Task: estimate the PET-OMat-S (machine-learned potential) result for Sc3Cd2In [P4/mmm] (+1.2% equibiaxial strain in (100)).
Answer: energy relative to the unstrained cell 1.100 meV/atom and mean in-plane stress, positive in tension 0.665 GPa

Q: What does PET-OMat-S (machine-learned potential) give for CdZn4S2Se3 [R3m] (+1.2% biaxial strain in the (0001) plane)?
A: The energy relative to the unstrained cell is 2.336 meV/atom and the mean in-plane stress, positive in tension is 1.311 GPa.

Q: What does MACE-MPA-0 (machine-learned potential) give for Ta2VO6 [P42/mnm] (+1% biaxial strain in the (001) plane) (remark: not the ground state)?
A: The energy relative to the unstrained cell is 2.297 meV/atom and the mean in-plane stress, positive in tension is 3.025 GPa.

Q: What does r2SCAN give for Ga2Al2NP3 [P3m1] (+3% uniaxial strain along [0001])?
A: The energy relative to the unstrained cell is 10.02 meV/atom and the uniaxial stress, positive in tension is 6.021 GPa.

Q: What does HSE06 give for K2CuAuCl6 [I4/mmm] (+0.5% biaxial strain in the (001) plane)?
A: The energy relative to the unstrained cell is -0.005 meV/atom and the mean in-plane stress, positive in tension is 0.185 GPa.

Task: estimate the CHGNet 0.3.0 (machine-learned potential) result for nickeline (nickel arsenide) (+1.5% equibiaxial strain in (0001)).
Answer: energy relative to the unstrained cell 3.000 meV/atom and mean in-plane stress, positive in tension 1.937 GPa

Q: What does GFN1-xTB (tight binding) give for BeTe [F-43m] (+0.8% biaxial strain in the (111) plane)?
A: The energy relative to the unstrained cell is 1.792 meV/atom and the mean in-plane stress, positive in tension is 1.644 GPa.

Q: What does PBEsol give for Co9Cu5 [Amm2] (+3.6% equibiaxial strain in (001)) (remark: doubtful)?
A: The energy relative to the unstrained cell is 28.79 meV/atom.

Task: estimate the MACE-MPA-0 (machine-learned potential) result for VFe8 [I4/mmm] (+1.5% equibiaxial strain in (001)).
Answer: energy relative to the unstrained cell 4.423 meV/atom and mean in-plane stress, positive in tension 3.939 GPa

Q: What does r2SCAN give for Zr2PdMn3Al2 [P3m1] (+1.6% biaxial (10-10) strain at constant perpendicular cell length) (remark: doubtful)?
A: The energy relative to the unstrained cell is 6.494 meV/atom and the mean in-plane stress, positive in tension is 3.672 GPa.

Task: estimate the r2SCAN result for LaMoN3 [P2_1/m] (+2% biaxial (001) strain at constant perpendicular cell length).
Answer: energy relative to the unstrained cell 11.69 meV/atom and mean in-plane stress, positive in tension 5.510 GPa

Task: estimate the r²SCAN+rVV10 result for BaCr2O5 [Pmmn] (+4.5% uniaxial strain along [001], other dimensions held).
Answer: energy relative to the unstrained cell 5.397 meV/atom and uniaxial stress, positive in tension 2.791 GPa